Calculated properties

formula, case, functional, remark, "d(O_ads–Mo_surf), shortest [Å]", "d(C_ads–Mo_surf), shortest [Å]", maximum O-C bond length within the adsorbate [Å]
CO2 adsorbed on CO-precovered Mo(321) with 9.0 CO per nm², 1.11 nm² of surface per periodic cell, rev-vdW-DF2, "the layer rearranges into a higher form than its reference, and a lower one may exist; the layer has a lower arrangement that the search missed; the search may have missed a lower arrangement of the layer", 2.11, 2.13, 1.34